Computed values

crystal	case	functional	remark	interfacial O–V contact density (O in the film, V in the electrode) [per nm²]	shortest O(film)–V(electrode) distance [Å]	avg. contact length, film O to electrode V [Å]	interfacial Hf–V contact density (Hf in the film, V in the electrode) [per nm²]	shortest Hf(film)–V(electrode) distance [Å]	avg. contact length, film Hf to electrode V [Å]
slab of Pca2_1 HfO₂(111) in contact on both sides with the (111) surface of short-circuited vanadium electrodes	6 cation planes thick, bcc V strained to fit the film, abrupt single-domain model, polarization counted from cubic fluorite, at the interface that the polarization points toward	r2SCAN+rVV10	not checked against measurements; an electrode reconstructed	11.1	1.89	2.01	40.1	2.76	3.39